First-principles data

1. dmitryivanovite (calcium monoaluminate), Ca self-interstitial (Ca_i), growth conditions giving the lowest defect formation energy: r2SCAN with HSE06 band edges (remark: further charges may be stable) defect formation energy with E_F halfway between the VBM and CBM -1.39 eV
2. strontium pentafluoroaluminate in P2_1/c, H interstitial defect (H_i), growth conditions giving the lowest defect formation energy: r2SCAN with HSE06 band edges defect formation energy with E_F halfway between the VBM and CBM 1.35 eV
3. Al2Te5 in C2/m, Se dopant on a Te site (SeTe), 4i site at (0.18, 0, 0.61), under the growth conditions most favorable for the defect: r2SCAN+rVV10 with HSE06 band edges defect formation energy with E_F halfway between the VBM and CBM 0.13 eV
4. HfK2H6 in P-62m, Nb dopant on a Hf site (NbHf), in equilibrium with the host's decomposition products: r2SCAN with HSE06 band edges defect formation energy with E_F halfway between the VBM and CBM 0.45 eV
5. Ga4ZnAs4S in R3m, F dopant on a S site (FS), growth conditions giving the lowest defect formation energy: r2SCAN with HSE06 band edges (remark: further charges may be stable) defect formation energy with E_F halfway between the VBM and CBM 1.26 eV
6. In4CdAs4Se in R3m, O dopant on an As site (OAs), 3a site, fractional coordinates 0, 0, 0.05, growth limit where the defect forms most readily: r2SCAN+rVV10 with HSE06 band edges defect formation energy with E_F halfway between the VBM and CBM 1.22 eV
7. strontianite (strontium carbonate) in Pnma, Na dopant on a Sr site (NaSr), growth conditions giving the lowest defect formation energy: r2SCAN with HSE06 band edges (remark: further charges may be stable) defect formation energy with E_F halfway between the VBM and CBM -0.56 eV
8. ScEr3K4O8 in R-3m, antisite K on the Er sublattice (KEr), growth conditions giving the lowest defect formation energy: r2SCAN with HSE06 band edges (remark: further charges may be stable) defect formation energy with E_F halfway between the VBM and CBM -0.07 eV
9. B1 yttrium(III) nitride, N self-interstitial (N_i), growth conditions giving the lowest defect formation energy: r2SCAN with HSE06 band edges defect formation energy with E_F halfway between the VBM and CBM 3.44 eV
10. LiSr2CN2Br3 in Fd-3m, Tm dopant on a Sr site (TmSr), growth conditions giving the lowest defect formation energy: r2SCAN with HSE06 band edges (remark: further charges may be stable) defect formation energy with E_F halfway between the VBM and CBM 0.90 eV
11. Mg2Si2As3P in C2, As on P's site, in the growth that favours it most: r2SCAN with HSE06 band edges defect formation energy with E_F halfway between the VBM and CBM 0.01 eV
12. PbSnTe2 in R3m, In on Sn's site, in the growth that favours it most: r2SCAN+rVV10 with HSE06 band edges defect formation energy with E_F halfway between the VBM and CBM 0.19 eV
13. BeCdS2 in Pna2_1, Li dopant on a Cd site (LiCd), growth conditions giving the lowest defect formation energy: r2SCAN with HSE06 band edges (remark: further charges may be stable) defect formation energy with E_F halfway between the VBM and CBM -0.21 eV
14. GaAgSiSe4 in I-4, Sn dopant on a Ga site (SnGa), growth conditions giving the lowest defect formation energy: r2SCAN+rVV10 with HSE06 band edges defect formation energy with E_F halfway between the VBM and CBM 0.73 eV
15. Ca4As3 in Pbam, H interstitial defect (H_i), growth conditions giving the lowest defect formation energy: r2SCAN+rVV10 with HSE06 band edges defect formation energy with E_F halfway between the VBM and CBM 1.04 eV
16. Cs2LiAl3F12 in R-3m, Mg on Li's site, in the growth that favours it most: r2SCAN with HSE06 band edges defect formation energy with E_F halfway between the VBM and CBM -2.39 eV